Calculated properties

Within PBEsol on HSE06 geometries, a Nb–Sc defect pair (NbHf–ScHf) in monoclinic HfO2 (space group P21/c, #14) (charge +1, spin 1/2, about C1 symmetry, nucleus: Hf with 7 O at 2.03 to 2.23 Å, 2.15 Å from the atom with the most spin) (remark: the isotropic part lacks core polarization) is found to have an isotropic hyperfine coupling constant of ¹⁷⁷Hf of -12.6 MHz and a ¹⁷⁷Hf anisotropic hyperfine parameter b (A∥ = a + 2b) of -0.34 MHz.
Within r²SCAN on HSE06 geometries, a Si–Si defect pair (SiHf–SiHf) in ordered Hf0.5Zr0.5O2 (space group Pc, #7) (polar orthorhombic phase, Hf and Zr in alternate (001) planes, charge -1, spin 1/2, about C1 symmetry, nucleus: Hf with 7 O at 2.04 to 2.33 Å, 3.53 Å from the atom with the most spin) (remark: hardly checked against measurements for such a metal; this charge is never the stable one; the isotropic part lacks core polarization) is found to have an isotropic hyperfine coupling constant of ¹⁷⁷Hf of 6.08 MHz and a ¹⁷⁷Hf anisotropic hyperfine parameter b (A∥ = a + 2b) of -0.33 MHz.